Computed values

PET-MAD-S 1.6 (machine-learned potential) gives a sheet of SeTeW (+1% uniaxial strain along the shortest lattice vector) an E_strained − E_unstrained of 0.800 meV per atom and a σ2D (uniaxial, tensile positive) of 0.748 N/m.

CHGNet 0.3.0 (machine-learned potential) gives Cr6Cu2CN [Fm-3m] (+2.4% biaxial strain in the (111) plane) an E_strained − E_unstrained of 7.761 meV per atom and a half-trace of the in-plane stress tensor (compression negative) of 4.430 GPa.

MACE-MPA-0 (machine-learned potential) predicts that a sheet of PbSnO2 (-0.75% uniaxial strain along a shortest lattice vector) has an E_strained − E_unstrained of 0.007 meV per atom and a σ2D (uniaxial, tensile positive) of -0.010 N/m.

MACE-MPA-0 (machine-learned potential) predicts that SnGeTe2 [R-3m] (+2.4% biaxial strain in the (0001) plane) has an E_strained − E_unstrained of 5.743 meV per atom and a half-trace of the in-plane stress tensor (compression negative) of 1.266 GPa.

PET-OMat-S (machine-learned potential) gives HfO8TiV2 [Cm] (ε_biax = +2.4% in the (010) plane, all other strains zero) an E_strained − E_unstrained of 15.09 meV per atom and a half-trace of the in-plane stress tensor (compression negative) of 7.566 GPa.

GGA-PBE gives Ce2Pt2CdPb [Cm] (+4.5% biaxial strain in the (001) plane, other dimensions held) (remark: doubtful) an E_strained − E_unstrained of 36.92 meV per atom.

rigid-ion Morse (force field) gives GeO6Si2 [C2] ((100) biaxial strain, ε = +0.8%) an E_strained − E_unstrained of 0.343 meV per atom and a half-trace of the in-plane stress tensor (compression negative) of 0.502 GPa.

GGA-PBEsol gives BaO6SrTi2 [Cm] (ε_biax = +1.6% in the (010) plane, all other strains zero) an E_strained − E_unstrained of 5.483 meV per atom and a half-trace of the in-plane stress tensor (compression negative) of 4.519 GPa.

TPSS predicts that WMo2Si6 [C222] (-1.6% uniaxial strain along [010]) has an E_strained − E_unstrained of 4.696 meV per atom and a longitudinal stress in uniaxial tension (+) or compression (−) of -7.129 GPa.

PET-MAD-S 1.6 (machine-learned potential) gives CdZn3S3Se [Pm] (+0.5% biaxial strain in the (001) plane) an E_strained − E_unstrained of 0.377 meV per atom and a half-trace of the in-plane stress tensor (compression negative) of 0.553 GPa.

PET-OMat-S+D3(BJ) (machine-learned potential) gives InN6Sc2Y3 [P2/m] (under uniaxial strain of +0.75% in the [100] direction) an E_strained − E_unstrained of 0.603 meV per atom and a longitudinal stress in uniaxial tension (+) or compression (−) of 2.007 GPa.

SevenNet-l3i5 (machine-learned potential) predicts that InN4Sc2Y [I-4m2] ((001) biaxial strain, ε = +0.75%) has an E_strained − E_unstrained of 1.362 meV per atom and a half-trace of the in-plane stress tensor (compression negative) of 2.246 GPa.

GGA-PBEsol gives cubic perovskite BaO3Ti (under uniaxial strain of +1% in the [111] direction) an E_strained − E_unstrained of 1.142 meV per atom and a longitudinal stress in uniaxial tension (+) or compression (−) of 3.027 GPa.

Stillinger-Weber (force field) gives Cd7HgS6Te2 [P3m1] ((0001) biaxial strain, ε = +2%) an E_strained − E_unstrained of 7.253 meV per atom and a half-trace of the in-plane stress tensor (compression negative) of 2.095 GPa.

AM05 predicts that cubic KNbO3 (ε_biax = +2.25% in the (001) plane, all other strains zero) has an E_strained − E_unstrained of 16.80 meV per atom and a half-trace of the in-plane stress tensor (compression negative) of 9.494 GPa.

GGA-PBE predicts that SnSiO4 [Cmmm] (-4.5% biaxial strain in the (100) plane, other dimensions held) has an E_strained − E_unstrained of 77.37 meV per atom and a half-trace of the in-plane stress tensor (compression negative) of -29.94 GPa.

PBE+D3(BJ) predicts that MoSTe [R3m] (-3% biaxial strain in the (0001) plane) has an E_strained − E_unstrained of 26.11 meV per atom and a half-trace of the in-plane stress tensor (compression negative) of -7.027 GPa.

rigid-ion Morse (force field) gives MgZn2O3 [Cmc21] (-1.6% uniaxial strain along [010]) an E_strained − E_unstrained of 0.885 meV per atom and a longitudinal stress in uniaxial tension (+) or compression (−) of -1.487 GPa.

GFN1-xTB (tight binding) gives Al3As3InN [Cm] ((001) biaxial strain, ε = +3%) an E_strained − E_unstrained of 7.181 meV per atom and a half-trace of the in-plane stress tensor (compression negative) of 1.870 GPa.

GGA-PBE predicts that Ge3Si [Cm] (+2.25% shear strain between [001] and [010]) has an E_strained − E_unstrained of 2.215 meV per atom and a shearing stress of 1.378 GPa.

MACE-MPA-0 (machine-learned potential) gives Al3GaIn2N6 [Cm] (ε_biax = -3.6% in the (001) plane, all other strains zero) an E_strained − E_unstrained of 40.72 meV per atom and a half-trace of the in-plane stress tensor (compression negative) of -15.69 GPa.

GGA-PBEsol predicts that LiNaO [P4/nmm] ((001) biaxial strain, ε = -2.4%) has an E_strained − E_unstrained of 5.088 meV per atom and a half-trace of the in-plane stress tensor (compression negative) of -3.167 GPa.

PBE+D3(BJ) gives STeW [R3m] ((0001) biaxial strain, ε = -0.5%) an E_strained − E_unstrained of 0.755 meV per atom and a half-trace of the in-plane stress tensor (compression negative) of -1.118 GPa.

GGA-PBEsol predicts that Fe2Pd3Pt3 [P4mm] ((001) biaxial strain, ε = +1.6%) (remark: doubtful) has an E_strained − E_unstrained of 5.638 meV per atom.